Simulation summary

orthorhombic Ba2CaF6 (013) (Immm), F termination above 2 F | DFT-r2SCAN | outer atoms move out from slab middle (F) -0.10 Å
As2SO6 (P21212), interstitial As | r2SCAN+rVV10 with HSE06 band edges (remark: further charges may be stable) | transition level above valence band (0/-1) 3.17 eV | transition level below conduction band (0/-1) 2.63 eV | transition level above valence band (-1/-2) 3.43 eV | transition level below conduction band (-1/-2) 2.36 eV | transition level above valence band (-2/-3) 4.85 eV | transition level below conduction band (-2/-3) 0.95 eV